At the DFT-PBEsol level, the (11-20) facet of HgCd<sub>2</sub>MgTe<sub>4</sub> [P3m1] (t<sub>film</sub> = 11.5 Å) shows an E<sub>surf</sub> of 0.23 J/m2.
According to BEEF-vdW, the (001) surface of Ta4Au [Fmmm] (11.3 Å film) (remark: doubtful: it includes the strain energy of another functional's geometry) has an E<sub>surf</sub> of 2.52 J/m2.
At the DFT-PBEsol level, the (010) facet of Bi<sub>2</sub>AgO<sub>3</sub>F [P2<sub>1</sub>/m] (t<sub>film</sub> = 7.1 Å) shows an E<sub>surf</sub> of 0.37 J/m2.
According to DFT-r2SCAN, the (100) facet of TlCs<sub>2</sub>Sb [Imm2] (t<sub>film</sub> = 11.5 Å) has an E<sub>surf</sub> of 0.28 J/m2.
At the MACE-MPA-0+D3(BJ) (machine-learned potential) level, the (11-20) facet of ordered Cd<sub>0.8</sub>Hg<sub>0.2</sub>Se [R3m] (t<sub>film</sub> = 6.5 Å) shows an E<sub>surf</sub> of 0.43 J/m2.
At the DFT-r2SCAN level, the (10-10) surface of Ca2Zn3Al [P63/mmc] (14.5 Å film) shows an E<sub>surf</sub> of 0.82 J/m2.
At the PET-OMat-S (machine-learned potential) level, the (100) facet of SrB<sub>2</sub>C<sub>2</sub> [P4/mbm] (t<sub>film</sub> = 13.5 Å) shows an E<sub>surf</sub> of 1.94 J/m2.
According to r2SCAN+D3(BJ), the (010) facet of Zn<sub>5</sub>Pd<sub>6</sub>Mg [Cmmm] (t<sub>film</sub> = 12.3 Å) has an E<sub>surf</sub> of 1.94 J/m2.
At the vdW-DF2 level, the (10-10) facet of Zn<sub>5</sub>Au [P-62m] (t<sub>film</sub> = 4.1 Å) (remark: doubtful: it includes the strain energy of another functional's geometry) shows an E<sub>surf</sub> of 0.37 J/m2.
At the HSE12s level, the (010) facet of MnCrSb<sub>2</sub>O<sub>8</sub> [Cmmm] (t<sub>film</sub> = 9.9 Å) (remark: not the ground state; doubtful: it includes the strain energy of another functional's geometry) shows an E<sub>surf</sub> of 0.60 J/m2.
At the MACE-MPA-0 (machine-learned potential) level, the (100) facet of NiCu<sub>2</sub>AsS<sub>4</sub> [I-42m] (t<sub>film</sub> = 7.8 Å) shows an E<sub>surf</sub> of 0.43 J/m2.
At the DFT-r2SCAN level, the (100) facet of AgZrHf [I4mm] (t<sub>film</sub> = 8.0 Å) shows an E<sub>surf</sub> of 1.96 J/m2.
At the HISS level, the (100) facet of Nb<sub>2</sub>Zr<sub>3</sub>N<sub>5</sub> [C2/m] (t<sub>film</sub> = 18.4 Å) (remark: doubtful: it includes the strain energy of another functional's geometry) shows an E<sub>surf</sub> of 2.61 J/m2.
According to DFT-r2SCAN, the (010) facet of Ga<sub>2</sub>In<sub>2</sub>N<sub>3</sub>As [Cm] (t<sub>film</sub> = 8.5 Å) has an E<sub>surf</sub> of 0.56 J/m2.
According to DFT (LDA), the (100) facet of Ga<sub>2</sub>Mo<sub>2</sub>Ti [P4/mbm] (t<sub>film</sub> = 10.0 Å) (remark: doubtful: it includes the strain energy of another functional's geometry) has an E<sub>surf</sub> of 2.99 J/m2.
According to DFT-HSE06, the (11-20) surface of BaIr2PdGa4 [R-3m] (10.6 Å film) (remark: doubtful: it includes the strain energy of another functional's geometry) has an E<sub>surf</sub> of 1.09 J/m2.
According to DFT-PBEsol, the (110) surface of TaMn2Si [Fm-3m] (8.2 Å film) has an E<sub>surf</sub> of 2.70 J/m2.
At the EAM (force field) level, the (11-20) surface of CoPt2Ni2 [R3m] (7.9 Å film) shows an E<sub>surf</sub> of 2.26 J/m2.
At the DFT-HSE06 level, the (101) surface of Ag2In2Sn [P4/mbm] (6.1 Å film) (remark: doubtful: it includes the strain energy of another functional's geometry) shows an E<sub>surf</sub> of 0.40 J/m2.
According to DFT-r2SCAN, the (0001) facet of PtRh<sub>2</sub> [P-3m1] (t<sub>film</sub> = 13.2 Å) has an E<sub>surf</sub> of 2.50 J/m2.
According to DFT-HSE06, the (001) facet of In<sub>3</sub>AgAu<sub>6</sub> [P2<sub>1</sub>/m] (t<sub>film</sub> = 10.1 Å) (remark: doubtful: it includes the strain energy of another functional's geometry) has an E<sub>surf</sub> of 0.62 J/m2.
According to SevenNet-0+D3(BJ) (machine-learned potential), the (010) facet of ZrLi<sub>2</sub>O<sub>3</sub> [Cmmm] (t<sub>film</sub> = 14.2 Å) has an E<sub>surf</sub> of 0.91 J/m2.
At the MACE-MPA-0 (machine-learned potential) level, the (100) facet of PtCo<sub>2</sub>Si<sub>2</sub> [P4/mbm] (t<sub>film</sub> = 13.2 Å) shows an E<sub>surf</sub> of 1.76 J/m2.
According to MACE-MPA-0 (machine-learned potential), the (010) facet of Mo<sub>2</sub>WGe<sub>6</sub> [Fmmm] (t<sub>film</sub> = 8.2 Å) has an E<sub>surf</sub> of 1.31 J/m2.